Computed values

When Co4 Ni1 Sc5 [P4/mmm] is calculated with SevenNet-l3i5 (machine-learned potential), the ΔH_f is -0.43 eV/atom.